LaPtN [P4₂/mmc]; PBEsol; lowest optical phonon frequency at Γ (imaginary shown as negative): -243.9 cm⁻¹
BaPdGeSi₂ [I4mm]; rSCAN; E_form: -0.50 eV/atom